{"formula": "Cu(100)-supported Ni5 cluster", "case": "energetically preferred flat adsorption geometry", "xc": "r2SCAN+rVV10", "min. d(Ni–Ni), intracluster [Å]": 2.31, "shortest bond length to surface Cu [Å]": 2.34, "net atomic charge summed over the cluster, Bader method [e]": -0.14, "net Hirshfeld spin moment of the cluster [μB]": 4.0, "binding energy of the cluster to the surface, relative to the free cluster in the same frozen geometry (positive if bound) [eV]": 11.31}
{"formula": "a 3-atom Ni cluster on hydroxylated α-Al2O3(0001), with 15.3 bridging OH per nm²", "case": "lowest heaped or upright form", "xc": "r2SCAN+rVV10", "min. d(Ni–Ni), intracluster [Å]": 2.18, "shortest bond length to surface O [Å]": 2.02, "net atomic charge summed over the cluster, Bader method [e]": 0.02, "net Hirshfeld spin moment of the cluster [μB]": 2.1, "binding energy of the cluster to the surface, relative to the free cluster in the same frozen geometry (positive if bound) [eV]": 2.12}